Relaxed structures from a DFT study of Sb at the Σ19 (116)[1-10] symmetric tilt grain boundary in bcc Mo

They can include metastable forms and reference structures, such as a clean host or a free molecule. Learned potentials proposed many of the starting structures, and made any amorphous part.

A periodic cell (Mo107Sb), relaxed in r2SCAN with the first 14 atoms held:
108
Lattice="4.4559 6.867 0 -4.4559 6.867 0 0 0 28.1963" pbc="T T T"
Mo 1.114 2.808 0.49
Mo -1.114 4.983 0.503
Mo 1.114 9.675 0.49
Mo -1.114 11.85 0.503
Mo -3.342 7.111 1.03
Mo 1.114 7.111 1.03
Mo -1.114 2.448 1.872
Mo -1.114 9.315 1.872
Mo -1.114 6.894 26.593
Mo 3.342 6.894 26.593
Mo 1.114 4.845 27.133
Mo 1.114 11.712 27.133
Mo -1.114 2.544 27.307
Mo -1.114 9.411 27.307
Mo 1.115 4.699 2.198
Mo 1.114 11.566 2.197
Mo -1.114 6.804 2.632
Mo 3.341 6.804 2.632
Mo 1.114 2.078 3.312
Mo 1.114 8.944 3.318
Mo -1.114 4.294 3.73
Mo -1.115 11.16 3.73
Mo -3.342 6.445 4.223
Mo 1.113 6.445 4.217
Mo -1.115 1.732 4.792
Mo -1.112 8.599 4.792
Mo 1.115 3.913 5.275
Mo 1.114 10.782 5.271
Mo -1.11 6.085 5.751
Mo 3.339 6.085 5.75
Mo -3.342 8.234 6.305
Mo 1.114 8.234 6.315
Mo -1.116 3.546 6.801
Mo -1.111 10.414 6.801
Mo -3.341 5.718 7.305
Mo 1.114 5.714 7.292
Mo -1.114 7.878 7.825
Mo 3.343 7.877 7.825
Mo 1.114 3.181 8.343
Mo 1.114 10.053 8.33
Mo -1.116 5.352 8.815
Mo 3.346 5.352 8.815
Mo -3.341 7.509 9.353
Mo 1.115 7.517 9.354
Mo -1.114 2.813 9.88
Mo -1.112 9.68 9.88
Mo 1.115 4.992 10.3
Mo 1.114 11.864 10.323
Mo -1.139 7.16 10.885
Mo 3.369 7.16 10.886
Mo 1.114 2.386 11.404
Mo 1.115 9.318 11.401
Mo -1.123 4.67 11.803
Mo -1.104 11.536 11.802
Mo -3.342 6.802 12.496
Sb 1.114 6.808 12.763
Mo -1.129 1.979 13.048
Mo -1.099 8.845 13.05
Mo 1.115 4.133 13.179
Mo 1.115 11.182 13.218
Mo 1.116 1.877 14.603
Mo -1.106 4.062 14.589
Mo -1.12 10.93 14.588
Mo 1.115 8.819 14.72
Mo -1.156 6.623 15.199
Mo 3.382 6.624 15.198
Mo 1.115 4.445 15.973
Mo 1.114 11.299 15.98
Mo -1.104 2.185 16.324
Mo -1.123 9.052 16.324
Mo -3.342 6.938 16.764
Mo 1.114 6.95 16.786
Mo -1.11 4.798 17.426
Mo -1.117 11.665 17.426
Mo 1.114 2.586 17.841
Mo 1.114 9.457 17.866
Mo -1.112 7.299 18.356
Mo 3.339 7.298 18.356
Mo 1.114 5.133 18.922
Mo 1.115 12.002 18.919
Mo -1.114 2.953 19.395
Mo -1.113 9.82 19.395
Mo -3.341 7.648 19.883
Mo 1.115 7.648 19.882
Mo -1.113 5.492 20.425
Mo 3.342 5.492 20.425
Mo 1.114 3.319 20.925
Mo 1.114 10.187 20.932
Mo -1.115 8.012 21.421
Mo 3.343 8.012 21.421
Mo -3.342 5.858 21.969
Mo 1.115 5.86 21.971
Mo -1.113 3.683 22.457
Mo -1.114 10.55 22.457
Mo 1.115 8.375 22.949
Mo -3.342 8.375 22.95
Mo -1.114 6.207 23.483
Mo 3.343 6.207 23.483
Mo 1.115 4.046 24.002
Mo 1.115 10.913 24.004
Mo -1.113 1.84 24.435
Mo -1.114 8.707 24.434
Mo -3.341 6.566 25.052
Mo 1.114 6.566 25.054
Mo -1.113 4.431 25.528
Mo -1.113 11.297 25.528
Mo 1.114 2.188 25.933
Mo 1.114 9.055 25.933

A periodic cell (Mo107Sb), relaxed in r2SCAN with the first 14 atoms held:
108
Lattice="4.4559 6.867 0 -4.4559 6.867 0 0 0 28.1963" pbc="T T T"
Mo 1.114 2.808 0.49
Mo -1.114 4.983 0.503
Mo 1.114 9.675 0.49
Mo -1.114 11.85 0.503
Mo -3.342 7.111 1.03
Mo 1.114 7.111 1.03
Mo -1.114 2.448 1.872
Mo -1.114 9.315 1.872
Mo -1.114 6.894 26.593
Mo 3.342 6.894 26.593
Mo 1.114 4.845 27.133
Mo 1.114 11.712 27.133
Mo -1.114 2.544 27.307
Mo -1.114 9.411 27.307
Mo 1.114 4.697 2.196
Mo 1.114 11.564 2.197
Mo -1.115 6.801 2.634
Mo 3.342 6.8 2.632
Mo 1.114 2.07 3.311
Mo 1.113 8.937 3.31
Mo -1.114 4.285 3.729
Mo -1.114 11.152 3.731
Mo -3.342 6.436 4.22
Mo 1.113 6.435 4.22
Mo -1.114 1.721 4.797
Mo -1.114 8.588 4.794
Mo 1.115 3.905 5.269
Mo 1.113 10.772 5.269
Mo -1.114 6.074 5.753
Mo 3.341 6.074 5.751
Mo -3.342 8.225 6.3
Mo 1.114 8.225 6.3
Mo -1.114 3.531 6.796
Mo -1.114 10.396 6.802
Mo -3.343 5.701 7.294
Mo 1.114 5.701 7.294
Mo -1.115 7.85 7.839
Mo 3.341 7.851 7.843
Mo 1.112 3.157 8.331
Mo 1.114 10.024 8.331
Mo -1.115 5.33 8.819
Mo 3.341 5.329 8.81
Mo -3.343 7.493 9.353
Mo 1.115 7.492 9.353
Mo -1.114 2.787 9.864
Mo -1.114 9.652 9.885
Mo 1.115 4.988 10.307
Mo 1.113 11.855 10.307
Mo -1.114 7.123 10.938
Mo 3.342 7.128 10.919
Mo 1.121 2.386 11.4
Mo 1.107 9.253 11.401
Mo -1.114 4.627 11.794
Mo -1.115 11.483 11.784
Mo -3.312 6.79 12.472
Mo 1.085 6.791 12.473
Mo -1.114 2.054 12.973
Mo -1.115 8.859 13.053
Mo 1.114 4.245 13.175
Mo 1.112 11.111 13.175
Mo 1.113 1.91 14.62
Mo -1.115 4.134 14.57
Mo 1.115 8.779 14.622
Mo -1.115 10.905 14.592
Sb 3.342 6.726 14.796
Mo -1.114 6.65 15.151
Mo 1.099 4.474 15.983
Mo 1.128 11.341 15.983
Mo -1.115 2.236 16.324
Mo -1.114 9.07 16.299
Mo -3.315 6.975 16.81
Mo 1.085 6.976 16.808
Mo -1.114 4.811 17.421
Mo -1.115 11.676 17.438
Mo 1.112 2.612 17.847
Mo 1.114 9.479 17.847
Mo -1.115 7.314 18.343
Mo 3.341 7.319 18.36
Mo -3.34 5.159 18.925
Mo 1.11 5.159 18.925
Mo -1.114 2.977 19.395
Mo -1.114 9.847 19.378
Mo -3.342 7.672 19.899
Mo 1.112 7.671 19.899
Mo -1.115 5.506 20.417
Mo 3.341 5.503 20.431
Mo 1.112 3.334 20.927
Mo 1.115 10.201 20.928
Mo -1.115 8.02 21.414
Mo 3.341 8.021 21.41
Mo -3.344 5.869 21.972
Mo 1.116 5.869 21.972
Mo -1.114 3.691 22.456
Mo -1.114 10.557 22.451
Mo -3.342 8.386 22.955
Mo 1.114 8.386 22.955
Mo -1.114 6.217 23.481
Mo 3.342 6.216 23.485
Mo 1.114 4.053 24.002
Mo 1.114 10.921 24.003
Mo -1.114 1.846 24.43
Mo -1.114 8.715 24.433
Mo -3.341 6.57 25.055
Mo 1.114 6.57 25.055
Mo -1.113 4.432 25.528
Mo -1.114 11.3 25.525
Mo 1.115 2.191 25.934
Mo 1.114 9.057 25.935

A periodic cell (Mo108Sb), relaxed in r2SCAN with the first 14 atoms held:
109
Lattice="4.4559 6.867 0 -4.4559 6.867 0 0 0 28.1963" pbc="T T T"
Mo 1.114 2.808 0.49
Mo -1.114 4.983 0.503
Mo 1.114 9.675 0.49
Mo -1.114 11.85 0.503
Mo -3.342 7.111 1.03
Mo 1.114 7.111 1.03
Mo -1.114 2.448 1.872
Mo -1.114 9.315 1.872
Mo -1.114 6.894 26.593
Mo 3.342 6.894 26.593
Mo 1.114 4.845 27.133
Mo 1.114 11.712 27.133
Mo -1.114 2.544 27.307
Mo -1.114 9.411 27.307
Mo 1.115 4.704 2.183
Mo 1.115 11.572 2.181
Mo -1.112 6.807 2.613
Mo 3.343 6.808 2.612
Mo 1.115 2.084 3.296
Mo 1.116 8.951 3.296
Mo -1.113 4.305 3.709
Mo -1.112 11.171 3.709
Mo -3.341 6.455 4.194
Mo 1.115 6.455 4.194
Mo -1.111 1.747 4.769
Mo -1.112 8.612 4.772
Mo 1.115 3.932 5.239
Mo 1.117 10.8 5.239
Mo -1.112 6.104 5.718
Mo 3.344 6.103 5.715
Mo -3.339 8.259 6.264
Mo 1.116 8.26 6.26
Mo -1.111 3.57 6.761
Mo -1.112 10.43 6.759
Mo -3.339 5.738 7.253
Mo 1.116 5.738 7.254
Mo -1.113 7.894 7.792
Mo 3.345 7.898 7.782
Mo 1.115 3.207 8.288
Mo 1.118 10.074 8.288
Mo -1.111 5.384 8.777
Mo 3.346 5.37 8.767
Mo -3.337 7.548 9.289
Mo 1.122 7.552 9.274
Mo -1.112 2.863 9.827
Mo -1.114 9.699 9.822
Mo 1.117 5.022 10.26
Mo 1.11 11.89 10.262
Mo -1.111 7.184 10.844
Mo 3.348 7.198 10.806
Mo 1.112 2.47 11.35
Mo 1.119 9.338 11.349
Mo -1.122 4.706 11.795
Mo -1.102 11.526 11.761
Mo 1.248 6.875 12.231
Mo -3.465 6.867 12.334
Mo -1.115 2.095 12.945
Mo -1.141 8.84 12.944
Mo 1.165 4.311 13.174
Mo 1.067 11.174 13.184
Mo 1.039 1.964 14.619
Mo -1.126 4.067 14.619
Mo -2.462 6.505 14.624
Sb 0.136 6.482 14.613
Mo 1.236 8.892 14.629
Mo -1.123 10.819 14.609
Mo 3.371 6.555 15.133
Mo 1.165 4.331 16.063
Mo 1.058 11.188 16.065
Mo -1.123 2.145 16.347
Mo -1.141 8.866 16.309
Mo -3.463 6.899 16.925
Mo 1.213 6.906 17.015
Mo -1.127 4.763 17.452
Mo -1.113 11.565 17.478
Mo 1.113 2.53 17.912
Mo 1.104 9.393 17.913
Mo -1.125 7.238 18.419
Mo 3.34 7.251 18.429
Mo 1.111 5.076 18.993
Mo 1.102 11.94 18.993
Mo -1.118 2.922 19.429
Mo -1.119 9.757 19.435
Mo -3.345 7.606 19.967
Mo 1.118 7.61 19.974
Mo -1.114 5.448 20.467
Mo 3.34 5.435 20.468
Mo 1.109 3.28 20.974
Mo 1.114 10.148 20.975
Mo -1.116 7.967 21.456
Mo 3.342 7.969 21.459
Mo -3.341 5.821 22.015
Mo 1.112 5.822 22.014
Mo -1.115 3.648 22.489
Mo -1.115 10.51 22.49
Mo -3.344 8.346 22.991
Mo 1.113 8.346 22.994
Mo -1.114 6.181 23.51
Mo 3.341 6.18 23.511
Mo 1.113 4.023 24.031
Mo 1.113 10.89 24.03
Mo -1.114 1.82 24.455
Mo -1.115 8.685 24.454
Mo -3.343 6.55 25.075
Mo 1.114 6.549 25.077
Mo -1.114 4.417 25.54
Mo -1.114 11.282 25.54
Mo 1.114 2.175 25.953
Mo 1.115 9.042 25.953

A periodic cell (Mo108Sb), relaxed in r2SCAN with the first 14 atoms held:
109
Lattice="4.4559 6.867 0 -4.4559 6.867 0 0 0 28.1963" pbc="T T T"
Mo 1.114 2.808 0.49
Mo -1.114 4.983 0.503
Mo 1.114 9.675 0.49
Mo -1.114 11.85 0.503
Mo -3.342 7.111 1.03
Mo 1.114 7.111 1.03
Mo -1.114 2.448 1.872
Mo -1.114 9.315 1.872
Mo -1.114 6.894 26.593
Mo 3.342 6.894 26.593
Mo 1.114 4.845 27.133
Mo 1.114 11.712 27.133
Mo -1.114 2.544 27.307
Mo -1.114 9.411 27.307
Mo 1.115 4.68 2.187
Mo 1.116 11.548 2.186
Mo -1.112 6.779 2.606
Mo 3.342 6.778 2.603
Mo 1.115 2.032 3.291
Mo 1.115 8.9 3.29
Mo -1.11 4.252 3.708
Mo -1.113 11.119 3.707
Mo -3.34 6.391 4.195
Mo 1.116 6.391 4.195
Mo -1.11 8.533 4.756
Mo 3.345 8.532 4.755
Mo 1.117 3.838 5.237
Mo 1.117 10.71 5.24
Mo -1.112 6.008 5.707
Mo 3.346 6.009 5.707
Mo -3.338 8.144 6.266
Mo 1.118 8.146 6.266
Mo -1.111 3.452 6.751
Mo -1.106 10.318 6.751
Mo -3.339 5.613 7.254
Mo 1.119 5.603 7.252
Mo -1.107 7.761 7.758
Mo 3.342 7.764 7.756
Mo 1.123 3.041 8.285
Mo 1.121 9.938 8.295
Mo -1.099 5.217 8.735
Mo 3.35 5.22 8.734
Mo -3.327 7.37 9.298
Mo 1.12 7.381 9.29
Mo -1.097 2.649 9.804
Mo -1.11 9.519 9.804
Mo 1.118 4.821 10.246
Mo 1.131 11.753 10.28
Mo 3.256 7.017 10.717
Mo -0.994 7.007 10.79
Mo 1.146 2.108 11.409
Mo 1.126 9.107 11.361
Mo -1.051 4.406 11.659
Mo -1.166 11.279 11.658
Mo 1.095 6.643 12.547
Mo -1.218 2.063 13.064
Mo 1.122 4.035 13.123
Mo -1.984 6.533 13.099
Mo -1.047 8.875 13.085
Mo 1.132 10.967 13.111
Sb -0.128 13.379 13.123
Mo -1.081 4.273 14.549
Mo -1.15 11.147 14.552
Mo 1.119 8.922 14.748
Mo 1.141 1.954 14.755
Mo -0.99 6.816 15.379
Mo 3.2 6.817 15.498
Mo 1.121 11.499 15.945
Mo 1.1 4.583 15.977
Mo -1.123 2.395 16.367
Mo -1.11 9.266 16.365
Mo -3.346 7.106 16.872
Mo 1.104 7.115 16.917
Mo -1.113 4.929 17.47
Mo -1.118 11.796 17.47
Mo 1.112 2.732 17.902
Mo 1.11 9.628 17.897
Mo -1.123 7.442 18.429
Mo 3.333 7.445 18.448
Mo -3.347 5.268 18.952
Mo 1.108 5.255 18.963
Mo -1.119 3.082 19.436
Mo -1.117 9.948 19.436
Mo -3.344 7.764 19.935
Mo 1.109 7.768 19.948
Mo -1.119 5.596 20.469
Mo 3.338 5.596 20.468
Mo 1.11 3.416 20.968
Mo 1.11 10.289 20.966
Mo -1.119 8.106 21.462
Mo 3.338 8.107 21.468
Mo -3.345 5.943 22.004
Mo 1.11 5.941 22.006
Mo -1.117 3.76 22.487
Mo -1.115 10.626 22.488
Mo -3.344 8.447 22.978
Mo 1.111 8.447 22.981
Mo -1.115 6.269 23.512
Mo 3.34 6.268 23.512
Mo 1.112 4.1 24.025
Mo 1.113 10.968 24.024
Mo -1.116 1.889 24.453
Mo -1.116 8.756 24.453
Mo -3.344 6.599 25.076
Mo 1.112 6.599 25.076
Mo -1.114 4.458 25.543
Mo -1.115 11.324 25.543
Mo 1.113 2.212 25.946
Mo 1.114 9.081 25.946

A periodic cell (Mo107Sb), relaxed in r2SCAN with the first 14 atoms held:
108
Lattice="4.4559 6.867 0 -4.4559 6.867 0 0 0 28.1963" pbc="T T T"
Mo 1.114 2.808 0.49
Mo -1.114 4.983 0.503
Mo 1.114 9.675 0.49
Mo -1.114 11.85 0.503
Mo -3.342 7.111 1.03
Mo 1.114 7.111 1.03
Mo -1.114 2.448 1.872
Mo -1.114 9.315 1.872
Mo -1.114 6.894 26.593
Mo 3.342 6.894 26.593
Mo 1.114 4.845 27.133
Mo 1.114 11.712 27.133
Mo -1.114 2.544 27.307
Mo -1.114 9.411 27.307
Mo 1.115 4.701 2.196
Mo 1.114 11.569 2.196
Mo -1.113 6.807 2.632
Mo 3.342 6.807 2.633
Mo 1.115 2.083 3.311
Mo 1.115 8.949 3.313
Mo -1.113 4.299 3.727
Mo -1.113 11.166 3.727
Mo -3.341 6.451 4.218
Mo 1.115 6.451 4.216
Mo -1.114 1.741 4.795
Mo -1.111 8.608 4.795
Mo 1.116 3.928 5.271
Mo 1.116 10.794 5.267
Mo -1.112 6.1 5.752
Mo 3.344 6.1 5.751
Mo -3.34 8.256 6.295
Mo 1.115 8.254 6.301
Mo -1.113 3.562 6.796
Mo -1.112 10.428 6.796
Mo -3.341 5.732 7.295
Mo 1.116 5.733 7.294
Mo -1.113 7.887 7.836
Mo 3.345 7.887 7.836
Mo 1.116 3.196 8.337
Mo 1.117 10.061 8.333
Mo -1.108 5.368 8.823
Mo 3.341 5.368 8.822
Mo -3.339 7.536 9.333
Mo 1.116 7.539 9.358
Mo -1.11 2.84 9.866
Mo -1.113 9.707 9.867
Mo 1.116 5.038 10.319
Mo 1.117 11.898 10.32
Mo -1.097 7.175 10.904
Mo 3.33 7.174 10.904
Mo 1.117 2.462 11.374
Mo 1.117 9.338 11.415
Mo -1.11 4.697 11.82
Mo -1.113 11.564 11.82
Mo -3.34 6.826 12.373
Mo 1.117 6.82 12.479
Mo -1.171 2.019 12.954
Mo -1.051 8.885 12.955
Mo 1.117 4.343 13.194
Mo 1.116 11.24 13.237
Mo -1.097 3.997 14.605
Sb -3.339 8.565 14.607
Mo 1.117 8.723 14.592
Mo -1.125 10.864 14.605
Mo -1.126 6.539 15.116
Mo 3.36 6.54 15.113
Mo 1.117 4.425 15.985
Mo 1.116 11.249 15.972
Mo -1.144 2.13 16.362
Mo -1.078 8.996 16.362
Mo 1.116 6.885 16.738
Mo -3.339 6.865 16.84
Mo -1.112 4.755 17.434
Mo -1.111 11.622 17.435
Mo 1.116 2.554 17.877
Mo 1.116 9.418 17.853
Mo -1.099 7.255 18.353
Mo 3.331 7.255 18.353
Mo 1.117 5.107 18.922
Mo 1.116 11.963 18.924
Mo -1.11 2.925 19.407
Mo -1.113 9.791 19.407
Mo -3.34 7.611 19.905
Mo 1.116 7.612 19.881
Mo -1.11 5.458 20.428
Mo 3.341 5.458 20.429
Mo 1.116 3.289 20.925
Mo 1.116 10.152 20.93
Mo -1.115 7.982 21.422
Mo 3.347 7.981 21.422
Mo -3.34 5.831 21.971
Mo 1.116 5.833 21.972
Mo -1.112 3.66 22.464
Mo -1.113 10.527 22.464
Mo -3.341 8.355 22.957
Mo 1.115 8.354 22.952
Mo -1.113 6.189 23.484
Mo 3.344 6.189 23.484
Mo 1.116 4.029 24.002
Mo 1.115 10.896 24.007
Mo -1.113 1.824 24.436
Mo -1.112 8.691 24.436
Mo -3.341 6.554 25.054
Mo 1.115 6.553 25.056
Mo -1.114 4.421 25.529
Mo -1.111 11.288 25.53
Mo 1.115 2.18 25.935
Mo 1.115 9.044 25.933

A periodic cell (Mo107Sb), relaxed in r2SCAN with the first 14 atoms held:
108
Lattice="4.4559 6.867 0 -4.4559 6.867 0 0 0 28.1963" pbc="T T T"
Mo 1.114 2.808 0.49
Mo -1.114 4.983 0.503
Mo 1.114 9.675 0.49
Mo -1.114 11.85 0.503
Mo -3.342 7.111 1.03
Mo 1.114 7.111 1.03
Mo -1.114 2.448 1.872
Mo -1.114 9.315 1.872
Mo -1.114 6.894 26.593
Mo 3.342 6.894 26.593
Mo 1.114 4.845 27.133
Mo 1.114 11.712 27.133
Mo -1.114 2.544 27.307
Mo -1.114 9.411 27.307
Mo 1.115 4.698 2.199
Mo 1.114 11.565 2.199
Mo -1.114 6.801 2.637
Mo 3.342 6.801 2.636
Mo 1.115 2.072 3.313
Mo 1.114 8.94 3.313
Mo -1.114 4.286 3.734
Mo -1.114 11.154 3.734
Mo -3.342 6.438 4.222
Mo 1.115 6.438 4.222
Mo -1.113 1.724 4.8
Mo -1.113 8.592 4.8
Mo 1.115 3.909 5.274
Mo 1.116 10.777 5.274
Mo -1.113 6.08 5.756
Mo 3.343 6.079 5.76
Mo -3.341 8.232 6.304
Mo 1.114 8.232 6.305
Mo -1.113 3.537 6.806
Mo -1.112 10.405 6.809
Mo -3.342 5.709 7.297
Mo 1.116 5.709 7.297
Mo -1.112 7.857 7.848
Mo 3.343 7.86 7.849
Mo 1.119 3.168 8.336
Mo 1.111 10.035 8.337
Mo -1.112 5.339 8.82
Mo 3.343 5.341 8.837
Mo -3.339 7.504 9.363
Mo 1.116 7.504 9.363
Mo -1.112 2.796 9.88
Mo -1.112 9.669 9.889
Mo 1.119 5.005 10.312
Mo 1.113 11.872 10.312
Mo -1.111 7.139 10.934
Mo 3.344 7.136 10.943
Mo 1.102 2.4 11.413
Mo 1.131 9.267 11.414
Mo -1.112 4.641 11.779
Mo -1.112 11.498 11.813
Mo -3.332 6.821 12.48
Mo 1.109 6.821 12.48
Mo -1.112 2.005 13.046
Mo -1.112 8.834 13.024
Mo 1.062 4.288 13.177
Mo 1.17 11.155 13.177
Mo 1.117 1.93 14.62
Mo -1.112 4.113 14.574
Mo 1.115 8.798 14.62
Sb -1.113 11.088 14.566
Mo -1.112 6.664 15.141
Mo 3.342 6.85 15.183
Mo 1.051 4.455 15.98
Mo 1.179 11.32 15.981
Mo -1.113 2.234 16.333
Mo -1.113 9.042 16.308
Mo -3.332 6.98 16.762
Mo 1.104 6.98 16.762
Mo -1.114 4.834 17.436
Mo -1.113 11.688 17.374
Mo 1.108 2.609 17.853
Mo 1.122 9.476 17.853
Mo -1.114 7.315 18.336
Mo 3.343 7.324 18.344
Mo -3.347 5.167 18.916
Mo 1.121 5.167 18.915
Mo -1.113 2.978 19.391
Mo -1.113 9.846 19.388
Mo -3.342 7.667 19.873
Mo 1.115 7.667 19.873
Mo -1.113 5.509 20.425
Mo 3.343 5.506 20.395
Mo 1.119 3.339 20.922
Mo 1.11 10.206 20.922
Mo -1.113 8.027 21.409
Mo 3.342 8.03 21.413
Mo -3.344 5.873 21.968
Mo 1.117 5.873 21.967
Mo -1.113 3.696 22.453
Mo -1.113 10.563 22.451
Mo -3.341 8.387 22.944
Mo 1.115 8.387 22.944
Mo -1.113 6.219 23.483
Mo 3.343 6.215 23.472
Mo 1.115 4.055 24
Mo 1.115 10.923 24
Mo -1.114 1.849 24.431
Mo -1.113 8.717 24.429
Mo -3.34 6.572 25.052
Mo 1.114 6.571 25.052
Mo -1.113 4.433 25.524
Mo -1.113 11.302 25.525
Mo 1.114 2.193 25.929
Mo 1.114 9.058 25.93

A slab (Mo107Sb), relaxed in r2SCAN with the first 14 atoms held:
108
Lattice="4.4559 6.867 0 -4.4559 6.867 0 0 0 39.98" pbc="T T F"
Mo -1.113 6.954 18.646
Mo 3.343 6.954 18.646
Mo 1.115 4.88 19.193
Mo 1.115 11.747 19.193
Mo -1.113 2.616 19.312
Mo -1.113 9.483 19.312
Mo 1.115 2.745 20.704
Mo -1.113 4.949 20.741
Mo 1.115 9.612 20.704
Mo -1.113 11.816 20.741
Mo -3.341 7.062 21.288
Mo 1.115 7.062 21.288
Mo -1.113 2.389 22.086
Mo -1.113 9.256 22.086
Mo -1.113 4.181 6.501
Mo -1.113 11.048 6.5
Mo 1.115 1.936 6.999
Mo 1.115 8.803 6.999
Mo -1.113 6.526 7.423
Mo 3.343 6.526 7.423
Mo 1.115 4.436 7.795
Mo 1.115 11.303 7.796
Mo -1.113 2.318 8.275
Mo -1.113 9.185 8.275
Mo -3.341 7.005 8.816
Mo 1.115 7.005 8.816
Mo -1.113 4.845 9.397
Mo -1.113 11.712 9.397
Mo 1.115 2.677 9.897
Mo 1.115 9.544 9.897
Mo -1.113 7.365 10.406
Mo 3.343 7.365 10.406
Mo -3.341 5.193 10.884
Mo 1.115 5.193 10.884
Mo -1.113 3.014 11.396
Mo -1.113 9.881 11.396
Mo -3.341 7.713 11.907
Mo 1.115 7.713 11.907
Mo -1.113 5.551 12.44
Mo 3.343 5.551 12.44
Mo 1.115 3.39 12.954
Mo 1.115 10.257 12.954
Mo -1.113 8.078 13.436
Mo 3.343 8.078 13.436
Mo -3.341 5.92 13.975
Mo 1.115 5.92 13.975
Mo -1.113 3.746 14.47
Mo -1.113 10.613 14.47
Mo -3.341 8.433 14.959
Mo 1.115 8.433 14.959
Mo -1.113 6.267 15.511
Mo 3.343 6.267 15.511
Mo 1.115 4.113 16.023
Mo 1.115 10.98 16.023
Mo -1.113 1.902 16.448
Mo -1.113 8.769 16.448
Mo -3.341 6.629 17.087
Mo 1.115 6.629 17.088
Mo -1.113 4.502 17.547
Mo -1.113 11.369 17.547
Mo 1.115 2.26 17.933
Mo 1.115 9.127 17.934
Mo 1.115 4.637 22.434
Mo 1.115 11.503 22.434
Mo -1.113 6.749 22.871
Mo 3.342 6.749 22.871
Mo 1.115 2.025 23.546
Mo 1.115 8.889 23.542
Mo -1.113 4.239 23.959
Mo -1.113 11.106 23.959
Mo -3.341 6.388 24.459
Mo 1.115 6.386 24.465
Mo -1.114 8.548 25.03
Mo 3.343 8.548 25.03
Mo 1.115 3.867 25.515
Mo 1.115 10.732 25.515
Mo -1.111 6.04 25.997
Mo 3.341 6.04 25.997
Mo -3.341 8.199 26.546
Mo 1.115 8.198 26.537
Mo -1.113 3.508 27.027
Mo -1.113 10.375 27.027
Mo -3.341 5.667 27.536
Mo 1.114 5.668 27.568
Mo -1.113 7.828 28.075
Mo 3.342 7.828 28.075
Mo 1.115 3.132 28.591
Mo 1.115 9.994 28.588
Mo -1.104 5.312 29.088
Mo 3.333 5.312 29.088
Mo -3.341 7.476 29.568
Mo 1.114 7.491 29.571
Mo -1.121 2.794 30.076
Mo -1.106 9.661 30.076
Mo 1.114 11.857 30.571
Mo 1.114 4.962 30.666
Mo -1.093 7.135 31.173
Mo 3.322 7.135 31.173
Mo 1.114 2.379 31.649
Mo 1.114 9.301 31.713
Mo -1.151 4.541 32.16
Mo -1.076 11.408 32.161
Mo -3.342 6.641 32.525
Mo 1.114 6.686 32.532
Mo -1.063 2.13 33.002
Mo -1.164 8.997 33.002
Mo 1.114 11.145 33.458
Sb 1.114 4.154 33.892

A slab (Mo108Sb), relaxed in r2SCAN with the first 14 atoms held:
109
Lattice="4.4559 6.867 0 -4.4559 6.867 0 0 0 39.98" pbc="T T F"
Mo -1.113 6.954 18.646
Mo 3.343 6.954 18.646
Mo 1.115 4.88 19.193
Mo 1.115 11.747 19.193
Mo -1.113 2.616 19.312
Mo -1.113 9.483 19.312
Mo 1.115 2.745 20.704
Mo -1.113 4.949 20.741
Mo 1.115 9.612 20.704
Mo -1.113 11.816 20.741
Mo -3.341 7.062 21.288
Mo 1.115 7.062 21.288
Mo -1.113 2.389 22.086
Mo -1.113 9.256 22.086
Mo -1.113 4.171 6.501
Mo -1.113 11.038 6.501
Mo 1.115 1.929 7
Mo 1.115 8.796 7
Mo -1.113 6.518 7.424
Mo 3.343 6.518 7.424
Mo 1.115 4.428 7.796
Mo 1.115 11.295 7.796
Mo -1.113 2.31 8.276
Mo -1.113 9.177 8.276
Mo -3.341 6.997 8.816
Mo 1.115 6.997 8.816
Mo -1.113 4.838 9.397
Mo -1.113 11.704 9.397
Mo 1.115 2.67 9.897
Mo 1.115 9.537 9.897
Mo -1.113 7.357 10.406
Mo 3.343 7.357 10.406
Mo -3.341 5.186 10.885
Mo 1.115 5.186 10.885
Mo -1.113 3.007 11.396
Mo -1.113 9.874 11.396
Mo -3.341 7.706 11.908
Mo 1.115 7.706 11.908
Mo -1.113 5.545 12.44
Mo 3.343 5.545 12.44
Mo 1.115 3.384 12.954
Mo 1.115 10.251 12.954
Mo -1.113 8.073 13.436
Mo 3.343 8.073 13.436
Mo -3.341 5.915 13.975
Mo 1.115 5.915 13.975
Mo -1.113 3.742 14.47
Mo -1.113 10.609 14.47
Mo -3.341 8.429 14.959
Mo 1.115 8.429 14.959
Mo -1.113 6.264 15.511
Mo 3.343 6.264 15.511
Mo 1.115 4.11 16.023
Mo 1.115 10.977 16.023
Mo -1.113 1.899 16.448
Mo -1.113 8.766 16.448
Mo -3.341 6.626 17.088
Mo 1.115 6.627 17.087
Mo -1.113 4.5 17.547
Mo -1.113 11.367 17.548
Mo 1.115 2.258 17.933
Mo 1.115 9.125 17.933
Mo 1.115 4.636 22.433
Mo 1.115 11.505 22.432
Mo -1.113 6.748 22.875
Mo 3.342 6.748 22.875
Mo 1.115 2.021 23.544
Mo 1.115 8.888 23.543
Mo -1.113 4.237 23.96
Mo -1.113 11.103 23.96
Mo -3.341 6.388 24.461
Mo 1.115 6.386 24.462
Mo -1.114 8.546 25.034
Mo 3.344 8.546 25.034
Mo 1.115 3.864 25.513
Mo 1.115 10.731 25.511
Mo -1.114 6.037 26.002
Mo 3.344 6.037 26.002
Mo -3.341 8.196 26.547
Mo 1.115 8.193 26.537
Mo -1.114 3.509 27.03
Mo -1.113 10.376 27.03
Mo -3.341 5.672 27.538
Mo 1.115 5.668 27.541
Mo -1.116 7.824 28.078
Mo 3.345 7.824 28.078
Mo 1.115 3.123 28.6
Mo 1.115 9.996 28.575
Mo -1.112 5.301 29.092
Mo 3.342 5.301 29.092
Mo -3.341 7.458 29.598
Mo 1.115 7.474 29.562
Mo -1.116 2.781 30.093
Mo -1.111 9.648 30.093
Mo 1.115 4.973 30.599
Mo 1.115 11.808 30.573
Mo -1.116 7.113 31.165
Mo 3.345 7.113 31.165
Mo 1.115 2.433 31.708
Mo 1.115 9.29 31.657
Mo -1.109 4.567 32.154
Mo -1.118 11.434 32.154
Mo 1.115 6.729 32.538
Mo -3.341 6.625 32.635
Mo -1.131 2.151 33.046
Mo -1.095 9.018 33.046
Mo 1.115 4.25 33.469
Mo 1.115 11.048 33.476
Sb -3.341 8.515 34.666
